First-principles data

r²SCAN run on ordered K0.5Rb0.5CdRuCl6 (C2, monoclinic) finished: mean atomic volume = 29 Å3/atom
HSE run on Ti2Pt2InSb (I-42d), +1.2% biaxial strain in the (001) plane finished: mean atomic volume = 20 Å3/atom
r2SCAN-L run on ordered In0.2Al0.8P0.8Sb0.2 (R3m, rhombohedral), (0001)-plane biaxial strain: +3% finished: mean atomic volume = 24 Å3/atom
HSE run on Al1 Co2 Ni1 (P4/mmm, tetragonal) (remark: doubtful: it relaxed to a cell whose proportions differ from the given one's by over 8%) finished: mean atomic volume = 12 Å3/atom
GGA-PBEsol run on Co3IrGe4 (C2/m) finished: mean atomic volume = 14 Å3/atom
rVV10 run on C10H10I4N2Zn (P21/c) finished: mean atomic volume = 16 Å3/atom
HSE run on Ag1 Ca1 Co1 Si2 (I-4m2, tetragonal) finished: mean atomic volume = 18 Å3/atom
mBEEF run on Ba1 Ca1 Sb1 (P4/nmm, tetragonal) finished: mean atomic volume = 38 Å3/atom